{"formula": "InAl2P2As", "sg": "P3m1", "case": "Si substituting for As, 1 in 9", "xc": "MACE-MPA-0 (machine-learned potential)", "energy of substitution [eV]": 1.41}